Computed values

CaMnAsBr (Pmm2)
functional: PBEsol
remark: not the ground state
enthalpy of formation: -0.64 eV/atom

orthorhombic Ge1 O8 Zr3 (Amm2)
functional: MACE-MPA-0+D3(BJ) (machine-learned potential)
enthalpy of formation: -3.04 eV/atom

La2TiFeO6 (P4/mmm)
functional: revTPSS
remark: doubtful: it includes the strain energy of another functional's geometry
enthalpy of formation: -2.88 eV/atom

monoclinic GST (Ge₂Sb₂Te₅) (Cm)
functional: PET-MAD-S 1.6 (machine-learned potential)
enthalpy of formation: -0.05 eV/atom
measured: Ge2Sb2Te5 (layered tetradymite-like, P-3m1): formation enthalpy -96.16 kJ/mol (298 K, silver-saturated, extrapolated from 455-505 K, EMF of galvanic cells)

Co4NiSi10 (C2/m)
functional: RPBE
remark: doubtful: it includes the strain energy of another functional's geometry
enthalpy of formation: -0.42 eV/atom

tetragonal Ba1 S1 Sb2 Ti2 (P4/mmm)
functional: PBEsol
enthalpy of formation: -0.99 eV/atom

tetragonal Ga5 In5 La2 Ni1 (I4̄m2)
functional: r2SCAN
enthalpy of formation: -0.37 eV/atom

orthorhombic Al1 Ga2 N3 (Imm2)
functional: PW91
remark: doubtful: it includes the strain energy of another functional's geometry
enthalpy of formation: -0.73 eV/atom

Sc2Ru2AsP (P-6)
functional: PBE
remark: doubtful: it includes the strain energy of another functional's geometry
enthalpy of formation: -1.00 eV/atom

orthorhombic O5 Ti1 W1 (Pmm2)
functional: LDA
remark: doubtful: it includes the strain energy of another functional's geometry
enthalpy of formation: -2.73 eV/atom

monoclinic Ge2 Ni1 Pt3 Si2 (Pm)
functional: PBE
remark: doubtful: it includes the strain energy of another functional's geometry
enthalpy of formation: -0.52 eV/atom

orthorhombic Hf3 N8 Pb3 (Imm2)
functional: r2SCAN
enthalpy of formation: -0.39 eV/atom

rhombohedral Ba1 O8 Sr2 V2 (R3̄m)
functional: PBE+U
enthalpy of formation: -3.03 eV/atom

Ga5P3As2 (R3m)
functional: PET-OMat-S (machine-learned potential)
enthalpy of formation: -0.38 eV/atom

Sr2MgTeO6 (C2/m)
functional: PBEsol
enthalpy of formation: -2.44 eV/atom

rhombohedral As4 Fe4 Zr5 (R3m)
functional: PBE
enthalpy of formation: -0.52 eV/atom